{"compound": "MgCd2Zn5Te8", "space_group": "P3m1, trigonal", "method": "DFT (r2SCAN)", "ρ [g/cm^3]": 5.374, "average nearest-neighbor distance [Å]": 2.687, "length of lattice vector a [Å]": 4.413, "unit-cell parameter c [Å]": 29.25, "mean Te-site bond distance (CN = 4) [Å]": 2.718}
{"compound": "NiRh3Zr8", "space_group": "P422", "method": "DFT (r2SCAN)", "ρ [g/cm^3]": 7.817, "average nearest-neighbor distance [Å]": 2.766, "length of lattice vector a [Å]": 6.491, "unit-cell parameter c [Å]": 5.532, "avg. distance from Rh to its 10 NNs [Å]": 2.791, "avg. distance from Ni to its 10 NNs [Å]": 2.767}
{"compound": "Al2Ga2P3As", "space_group": "Fmm2, orthorhombic", "method": "hybrid DFT (HSE06)", "ρ [g/cm^3]": 3.561, "average nearest-neighbor distance [Å]": 2.379, "length of lattice vector a [Å]": 7.813, "cell length b [Å]": 7.814, "unit-cell parameter c [Å]": 11.04, "avg. distance from Al to its 4 NNs [Å]": 2.389}
{"compound": "La4Se5S", "space_group": "Pm, monoclinic", "method": "hybrid DFT (HSE06)", "ρ [g/cm^3]": 5.462, "average nearest-neighbor distance [Å]": 2.921, "length of lattice vector a [Å]": 8.212, "cell length b [Å]": 4.263, "unit-cell parameter c [Å]": 8.548, "angle between the a and c axes of the conventional cell [°]": 93.60}
{"compound": "Ga2Al2B3P7", "space_group": "Imm2, orthorhombic", "method": "DFT (PBEsol)", "ρ [g/cm^3]": 3.252, "average nearest-neighbor distance [Å]": 2.099, "length of lattice vector a [Å]": 3.522, "cell length b [Å]": 24.68, "unit-cell parameter c [Å]": 5.199, "mean B-site bond distance (CN = 4) [Å]": 2.031}
{"compound": "ZnTe (zinc telluride)", "space_group": "R3m, rhombohedral", "method": "DFT (PBEsol)", "ρ [g/cm^3]": 5.743, "average nearest-neighbor distance [Å]": 2.625, "length of lattice vector a [Å]": 4.286, "unit-cell parameter c [Å]": 63.14, "mean Te-site bond distance (CN = 4) [Å]": 2.627, "lab value": "ZnTe (F-43m): density = 5.51 g/cm³ (300 K)"}
{"compound": "TiZrSnS2Se4", "space_group": "Cm, monoclinic", "method": "r2SCAN+D3(BJ)", "ρ [g/cm^3]": 4.933, "average nearest-neighbor distance [Å]": 2.548, "length of lattice vector a [Å]": 13.63, "cell length b [Å]": 3.677, "unit-cell parameter c [Å]": 8.891, "angle between the a and c axes of the conventional cell [°]": 105.6}
{"compound": "Sc3MnPb2", "space_group": "P-3m1, trigonal", "method": "DFT (PBEsol)", "ρ [g/cm^3]": 7.873, "average nearest-neighbor distance [Å]": 2.943, "length of lattice vector a [Å]": 4.931, "unit-cell parameter c [Å]": 6.052, "avg. distance from Sc to its 11 NNs [Å]": 3.139, "avg. distance from Mn to its 11 NNs [Å]": 3.134}
{"compound": "CuZnGe", "space_group": "F-43m, cubic", "method": "DFT (r2SCAN)", "ρ [g/cm^3]": 7.179, "average nearest-neighbor distance [Å]": 2.474, "length of lattice vector a [Å]": 5.713, "mean Cu-site bond distance (CN = 8) [Å]": 2.474}
{"compound": "Ir2InPb", "space_group": "P4/mmm, tetragonal", "method": "DFT (r2SCAN)", "ρ [g/cm^3]": 16.35, "average nearest-neighbor distance [Å]": 2.844, "length of lattice vector a [Å]": 3.120, "unit-cell parameter c [Å]": 7.372, "mean Pb-site bond distance (CN = 8) [Å]": 2.938}
{"compound": "YIn2GaN4", "space_group": "P-42m, tetragonal", "method": "DFT (r2SCAN)", "ρ [g/cm^3]": 6.129, "average nearest-neighbor distance [Å]": 2.065, "length of lattice vector a [Å]": 4.972, "unit-cell parameter c [Å]": 4.869, "mean Ga-site bond distance (CN = 4) [Å]": 1.989}
{"compound": "TaTiCN", "space_group": "P-6m2, hexagonal", "method": "DFT (r2SCAN)", "ρ [g/cm^3]": 9.861, "average nearest-neighbor distance [Å]": 2.199, "length of lattice vector a [Å]": 2.981, "unit-cell parameter c [Å]": 11.15, "mean Ti-site bond distance (CN = 6) [Å]": 2.204}
{"compound": "MgRh2Al", "space_group": "P4/mmm", "method": "DFT (r2SCAN)", "ρ [g/cm^3]": 7.745, "average nearest-neighbor distance [Å]": 2.616, "length of lattice vector a [Å]": 4.275, "unit-cell parameter c [Å]": 3.016, "mean Rh-site bond distance (CN = 8) [Å]": 2.616}
{"compound": "Ti3S5O", "space_group": "P31m, trigonal", "method": "r2SCAN+D3(BJ)", "ρ [g/cm^3]": 3.199, "average nearest-neighbor distance [Å]": 2.212, "length of lattice vector a [Å]": 5.773, "unit-cell parameter c [Å]": 5.753, "avg. distance from S to its 3 NNs [Å]": 2.421, "avg. distance from O to its 3 NNs [Å]": 1.960}
{"compound": "SrMgHfPt2", "space_group": "I-4m2, tetragonal", "method": "DFT (r2SCAN)", "ρ [g/cm^3]": 10.06, "average nearest-neighbor distance [Å]": 2.828, "length of lattice vector a [Å]": 4.375, "unit-cell parameter c [Å]": 11.74, "mean Hf-site bond distance (CN = 4) [Å]": 2.688}
{"compound": "AgVO3", "space_group": "Cm", "method": "DFT (PBEsol)", "ρ [g/cm^3]": 3.858, "average nearest-neighbor distance [Å]": 1.771, "length of lattice vector a [Å]": 11.65, "cell length b [Å]": 3.100, "unit-cell parameter c [Å]": 5.292, "angle between the a and c axes of the conventional cell [°]": 111.3, "lab value": "AgVO3 (orthorhombic): density = 5200 kg/m³"}
{"compound": "Sn5SiC2", "space_group": "R3m", "method": "DFT (r2SCAN)", "ρ [g/cm^3]": 5.889, "average nearest-neighbor distance [Å]": 2.344, "length of lattice vector a [Å]": 3.584, "unit-cell parameter c [Å]": 49.11, "mean radius of the first coordination shell around the tin site [Å]": 2.596}
{"compound": "Cs2Li2SSe", "space_group": "P4mm, tetragonal", "method": "DFT (PBEsol)", "ρ [g/cm^3]": 4.105, "average nearest-neighbor distance [Å]": 2.870, "length of lattice vector a [Å]": 4.512, "unit-cell parameter c [Å]": 7.762, "mean radius of the first coordination shell around the cesium site [Å]": 3.622}
{"compound": "CuGaSn", "space_group": "F-43m, cubic", "method": "DFT (r2SCAN)", "ρ [g/cm^3]": 7.363, "average nearest-neighbor distance [Å]": 2.643, "length of lattice vector a [Å]": 6.103, "mean Cu-site bond distance (CN = 8) [Å]": 2.643}
{"compound": "Ca2SSe", "space_group": "R3m, rhombohedral", "method": "hybrid DFT (HSE06)", "ρ [g/cm^3]": 3.181, "average nearest-neighbor distance [Å]": 2.891, "length of lattice vector a [Å]": 4.046, "unit-cell parameter c [Å]": 21.12, "mean Ca-site bond distance (CN = 6) [Å]": 2.926}
{"compound": "CuRh3Al4", "space_group": "Pmmm", "method": "DFT (r2SCAN)", "ρ [g/cm^3]": 7.561, "average nearest-neighbor distance [Å]": 2.574, "length of lattice vector a [Å]": 2.952, "cell length b [Å]": 4.217, "unit-cell parameter c [Å]": 8.473, "mean Cu-site bond distance (CN = 8) [Å]": 2.575}
{"compound": "Sn2Se3Te", "space_group": "P3m1", "method": "r2SCAN+D3(BJ)", "ρ [g/cm^3]": 5.988, "average nearest-neighbor distance [Å]": 2.761, "length of lattice vector a [Å]": 3.893, "unit-cell parameter c [Å]": 12.72, "mean Sn-site bond distance (CN = 6) [Å]": 2.774}
{"compound": "La3In2", "space_group": "I4/mmm, tetragonal", "method": "DFT (r2SCAN)", "ρ [g/cm^3]": 6.712, "average nearest-neighbor distance [Å]": 3.389, "length of lattice vector a [Å]": 4.025, "unit-cell parameter c [Å]": 19.74, "mean In-site bond distance (CN = 8) [Å]": 3.424}
{"compound": "Mg5HgSe4Te2", "space_group": "P3m1, trigonal", "method": "DFT (r2SCAN)", "ρ [g/cm^3]": 4.240, "average nearest-neighbor distance [Å]": 2.616, "length of lattice vector a [Å]": 4.365, "unit-cell parameter c [Å]": 21.20, "mean Mg-site bond distance (CN = 4) [Å]": 2.658}